Computed values

Within rev-vdW-DF2//r2SCAN+rVV10, HfCl4 adsorbed on Al₂O₃ (amorphous, 7.2 surface F per nm²) (surface cell area 1.11 nm²) (remark: not checked against measurements; includes a rearrangement of the surface; one patch of a glass that a learned potential made; the slab has a lower form) is found to have an adsorption energy for molecular (undissociated) adsorption, negative if favourable of -1.13 eV.
Within r2SCAN+rVV10, dicarbonyl(cyclopentadienyl)(ethyl)ruthenium adsorbed on a full inhibitor layer of acetylacetone (enol) (bound by Hacac + NH2* → C5H7O2* + NH3; 3.4 per nm²), less one molecule per cell, on amorphous Si3N4 with 4.3 NH2 and 4.3 NH per nm² (1.16 nm² cell) (remark: not checked against measurements; one patch of a glass that a learned potential made; the slab has a lower form) is found to have an adsorption energy for molecular (undissociated) adsorption, negative if favourable of -0.85 eV.